Calculated properties

r2SCAN+rVV10 run on CaO6SrTi2 (space group Pmn21, no. 31) finished: pressure dependence of the mean index of refraction d⟨n⟩/dP = 2.59 10⁻³ per GPa, maximum stress-optic constant C = 15 per TPa, largest longitudinal-mode acousto-optic figure of merit = 4.19 10⁻¹⁵ s³/kg, max. Brillouin FOM (n⁷p²/ρv) = 318.2 10⁻⁹ m² s/kg
DFT-r2SCAN run on MgNa2O2 (space group Pnma, no. 62) finished: pressure dependence of the mean index of refraction d⟨n⟩/dP = -2.24 10⁻³ per GPa, maximum stress-optic constant C = 2.67 per TPa, largest longitudinal-mode acousto-optic figure of merit = 0.77 10⁻¹⁵ s³/kg, max. Brillouin FOM (n⁷p²/ρv) = 15.7 10⁻⁹ m² s/kg
r2SCAN+rVV10 run on K2NaBP2 (space group Immm) finished: pressure dependence of the mean index of refraction d⟨n⟩/dP = 13.79 10⁻³ per GPa, maximum stress-optic constant C = 77.72 per TPa, largest longitudinal-mode acousto-optic figure of merit = 22.79 10⁻¹⁵ s³/kg
r2SCAN+rVV10 run on KBr3 (space group R-3m) finished: pressure dependence of the mean index of refraction d⟨n⟩/dP = 53.64 10⁻³ per GPa, largest longitudinal-mode acousto-optic figure of merit = 165.67 10⁻¹⁵ s³/kg, max. Brillouin FOM (n⁷p²/ρv) = 2297 10⁻⁹ m² s/kg
r2SCAN+rVV10 run on BeNaP (space group P4/nmm, no. 129) finished: pressure dependence of the mean index of refraction d⟨n⟩/dP = -0.51 10⁻³ per GPa, maximum stress-optic constant C = 23.01 per TPa, largest longitudinal-mode acousto-optic figure of merit = 8.57 10⁻¹⁵ s³/kg, max. Brillouin FOM (n⁷p²/ρv) = 568 10⁻⁹ m² s/kg
DFT-r2SCAN run on Br3CsMg (space group Pm-3m, no. 221) finished: pressure dependence of the mean index of refraction d⟨n⟩/dP = 14.21 10⁻³ per GPa, maximum stress-optic constant C = 3.94 per TPa, largest longitudinal-mode acousto-optic figure of merit = 4.70 10⁻¹⁵ s³/kg
r2SCAN+rVV10 run on CsRbTe (space group P4/nmm) finished: pressure dependence of the mean index of refraction d⟨n⟩/dP = 28.86 10⁻³ per GPa, maximum stress-optic constant C = 16.9 per TPa, largest longitudinal-mode acousto-optic figure of merit = 19 10⁻¹⁵ s³/kg, max. Brillouin FOM (n⁷p²/ρv) = 178 10⁻⁹ m² s/kg
r2SCAN+rVV10 run on cubic BaF2 (space group Fm-3m, no. 225) finished: pressure dependence of the mean index of refraction d⟨n⟩/dP = 4.89 10⁻³ per GPa, maximum stress-optic constant C = 6.2 per TPa, largest longitudinal-mode acousto-optic figure of merit = 1.61 10⁻¹⁵ s³/kg, max. Brillouin FOM (n⁷p²/ρv) = 47.3 10⁻⁹ m² s/kg
r2SCAN+rVV10 run on BaHNSr (space group R-3m, no. 166) finished: pressure dependence of the mean index of refraction d⟨n⟩/dP = 24.97 10⁻³ per GPa, maximum stress-optic constant C = 39.86 per TPa, largest longitudinal-mode acousto-optic figure of merit = 45.75 10⁻¹⁵ s³/kg, max. Brillouin FOM (n⁷p²/ρv) = 1164 10⁻⁹ m² s/kg
r2SCAN+rVV10 run on AgCa2Cl5 (space group Cm, no. 8) finished: pressure dependence of the mean index of refraction d⟨n⟩/dP = 34.88 10⁻³ per GPa, maximum stress-optic constant C = 15.6 per TPa, largest longitudinal-mode acousto-optic figure of merit = 38.67 10⁻¹⁵ s³/kg
r2SCAN+rVV10 run on NaPZn (space group P4/nmm, no. 129) finished: pressure dependence of the mean index of refraction d⟨n⟩/dP = -7.47 10⁻³ per GPa, maximum stress-optic constant C = 46.8 per TPa, largest longitudinal-mode acousto-optic figure of merit = 25.81 10⁻¹⁵ s³/kg, max. Brillouin FOM (n⁷p²/ρv) = 84.0 10⁻⁹ m² s/kg
DFT-r2SCAN run on LuMg2O6Sb (space group R3, no. 146) finished: pressure dependence of the mean index of refraction d⟨n⟩/dP = -0.73 10⁻³ per GPa, maximum stress-optic constant C = 3.7 per TPa, largest longitudinal-mode acousto-optic figure of merit = 0.56 10⁻¹⁵ s³/kg, max. Brillouin FOM (n⁷p²/ρv) = 7.8 10⁻⁹ m² s/kg
r2SCAN+rVV10 run on LiNO3 (space group R-3c, no. 167) finished: pressure dependence of the mean index of refraction d⟨n⟩/dP = 8.71 10⁻³ per GPa, maximum stress-optic constant C = 5 per TPa, largest longitudinal-mode acousto-optic figure of merit = 3.07 10⁻¹⁵ s³/kg, max. Brillouin FOM (n⁷p²/ρv) = 173.2 10⁻⁹ m² s/kg
r2SCAN+rVV10 run on O3PbTe (space group P21/m, no. 11) finished: pressure dependence of the mean index of refraction d⟨n⟩/dP = 33.94 10⁻³ per GPa, maximum stress-optic constant C = 57.7 per TPa, largest longitudinal-mode acousto-optic figure of merit = 175.97 10⁻¹⁵ s³/kg, max. Brillouin FOM (n⁷p²/ρv) = 1282.3 10⁻⁹ m² s/kg
r2SCAN+rVV10 run on Ba3In2I8 (space group C2) finished: pressure dependence of the mean index of refraction d⟨n⟩/dP = 60.44 10⁻³ per GPa, maximum stress-optic constant C = 42.38 per TPa, largest longitudinal-mode acousto-optic figure of merit = 127.5 10⁻¹⁵ s³/kg, max. Brillouin FOM (n⁷p²/ρv) = 1464.9 10⁻⁹ m² s/kg
r2SCAN+rVV10 run on cristobalite-type NOP (space group I212121, no. 24) finished: pressure dependence of the mean index of refraction d⟨n⟩/dP = 7.01 10⁻³ per GPa, maximum stress-optic constant C = 9.16 per TPa, largest longitudinal-mode acousto-optic figure of merit = 2.20 10⁻¹⁵ s³/kg, max. Brillouin FOM (n⁷p²/ρv) = 199 10⁻⁹ m² s/kg
r2SCAN+rVV10 run on chalcopyrite-type CuN2P finished: pressure dependence of the mean index of refraction d⟨n⟩/dP = -0.17 10⁻³ per GPa, maximum stress-optic constant C = 4.9 per TPa, largest longitudinal-mode acousto-optic figure of merit = 1.00 10⁻¹⁵ s³/kg, max. Brillouin FOM (n⁷p²/ρv) = 51.3 10⁻⁹ m² s/kg
r2SCAN+rVV10 run on α-AlH4Li (space group P21/c, no. 14) finished: pressure dependence of the mean index of refraction d⟨n⟩/dP = 38.13 10⁻³ per GPa, maximum stress-optic constant C = 21.9 per TPa, largest longitudinal-mode acousto-optic figure of merit = 16.69 10⁻¹⁵ s³/kg, max. Brillouin FOM (n⁷p²/ρv) = 690.3 10⁻⁹ m² s/kg
r2SCAN+rVV10 run on Na2LiNbS4 (space group I-4) finished: pressure dependence of the mean index of refraction d⟨n⟩/dP = 32.90 10⁻³ per GPa, maximum stress-optic constant C = 28.6 per TPa, largest longitudinal-mode acousto-optic figure of merit = 35.31 10⁻¹⁵ s³/kg, max. Brillouin FOM (n⁷p²/ρv) = 764.4 10⁻⁹ m² s/kg
r2SCAN+rVV10 run on BrCl3Cs2Ge (space group Aem2, no. 39) finished: pressure dependence of the mean index of refraction d⟨n⟩/dP = 141.07 10⁻³ per GPa, maximum stress-optic constant C = 154.15 per TPa, largest longitudinal-mode acousto-optic figure of merit = 1170.6 10⁻¹⁵ s³/kg, max. Brillouin FOM (n⁷p²/ρv) = 13727.2 10⁻⁹ m² s/kg
r2SCAN+rVV10 run on CsTlSb2O4 (space group C2) finished: pressure dependence of the mean index of refraction d⟨n⟩/dP = 53.76 10⁻³ per GPa, maximum stress-optic constant C = 41.91 per TPa, largest longitudinal-mode acousto-optic figure of merit = 147.6 10⁻¹⁵ s³/kg, max. Brillouin FOM (n⁷p²/ρv) = 957.3 10⁻⁹ m² s/kg
DFT-r2SCAN run on Ba2H3I (space group P-3m1) finished: pressure dependence of the mean index of refraction d⟨n⟩/dP = 21.03 10⁻³ per GPa, maximum stress-optic constant C = 17.89 per TPa, largest longitudinal-mode acousto-optic figure of merit = 19.9 10⁻¹⁵ s³/kg
DFT-r2SCAN run on ferroelectric RbH2PO4 (space group Fdd2) finished: pressure dependence of the mean index of refraction d⟨n⟩/dP = 14.32 10⁻³ per GPa, maximum stress-optic constant C = 21.25 per TPa, largest longitudinal-mode acousto-optic figure of merit = 8.00 10⁻¹⁵ s³/kg, max. Brillouin FOM (n⁷p²/ρv) = 152.7 10⁻⁹ m² s/kg
r2SCAN+rVV10 run on SrNH (space group R3m) finished: pressure dependence of the mean index of refraction d⟨n⟩/dP = 3.00 10⁻³ per GPa, maximum stress-optic constant C = 13.7 per TPa, largest longitudinal-mode acousto-optic figure of merit = 1.74 10⁻¹⁵ s³/kg, max. Brillouin FOM (n⁷p²/ρv) = 98.0 10⁻⁹ m² s/kg
r2SCAN+rVV10 run on BrNNa2O3 (space group Pnma, no. 62) finished: pressure dependence of the mean index of refraction d⟨n⟩/dP = 12.99 10⁻³ per GPa, maximum stress-optic constant C = 20.2 per TPa, largest longitudinal-mode acousto-optic figure of merit = 9.26 10⁻¹⁵ s³/kg, max. Brillouin FOM (n⁷p²/ρv) = 162.6 10⁻⁹ m² s/kg
r2SCAN+rVV10 run on BrCsI2 (space group R3m, no. 160) finished: pressure dependence of the mean index of refraction d⟨n⟩/dP = 76.30 10⁻³ per GPa, largest longitudinal-mode acousto-optic figure of merit = 240.16 10⁻¹⁵ s³/kg, max. Brillouin FOM (n⁷p²/ρv) = 1805 10⁻⁹ m² s/kg
r2SCAN+rVV10 run on Cs2TeSeS (space group Cc) finished: pressure dependence of the mean index of refraction d⟨n⟩/dP = 130.03 10⁻³ per GPa, maximum stress-optic constant C = 164.77 per TPa, largest longitudinal-mode acousto-optic figure of merit = 1464 10⁻¹⁵ s³/kg, max. Brillouin FOM (n⁷p²/ρv) = 9610 10⁻⁹ m² s/kg
DFT-r2SCAN run on BrO3Rb (space group R3m, no. 160) finished: pressure dependence of the mean index of refraction d⟨n⟩/dP = 32.31 10⁻³ per GPa, maximum stress-optic constant C = 17.8 per TPa, largest longitudinal-mode acousto-optic figure of merit = 33.4 10⁻¹⁵ s³/kg
r2SCAN+rVV10 run on Cs2Se4Te (space group Cmcm, no. 63) finished: pressure dependence of the mean index of refraction d⟨n⟩/dP = 79.44 10⁻³ per GPa, maximum stress-optic constant C = 261.03 per TPa, largest longitudinal-mode acousto-optic figure of merit = 1320.58 10⁻¹⁵ s³/kg, max. Brillouin FOM (n⁷p²/ρv) = 10223 10⁻⁹ m² s/kg
r2SCAN+rVV10 run on HgNa2S2 (space group P21/c, no. 14) finished: pressure dependence of the mean index of refraction d⟨n⟩/dP = 26.89 10⁻³ per GPa, maximum stress-optic constant C = 47.79 per TPa, largest longitudinal-mode acousto-optic figure of merit = 41.36 10⁻¹⁵ s³/kg, max. Brillouin FOM (n⁷p²/ρv) = 889 10⁻⁹ m² s/kg
r2SCAN+rVV10 run on Cr2HgMgO8 (space group C2/m, no. 12) finished: pressure dependence of the mean index of refraction d⟨n⟩/dP = 12.46 10⁻³ per GPa, maximum stress-optic constant C = 87.99 per TPa, largest longitudinal-mode acousto-optic figure of merit = 30.7 10⁻¹⁵ s³/kg, max. Brillouin FOM (n⁷p²/ρv) = 964 10⁻⁹ m² s/kg
r2SCAN+rVV10 run on tetragonal BaCN2 finished: pressure dependence of the mean index of refraction d⟨n⟩/dP = 7.05 10⁻³ per GPa, maximum stress-optic constant C = 3.4 per TPa, largest longitudinal-mode acousto-optic figure of merit = 3.02 10⁻¹⁵ s³/kg, max. Brillouin FOM (n⁷p²/ρv) = 140.5 10⁻⁹ m² s/kg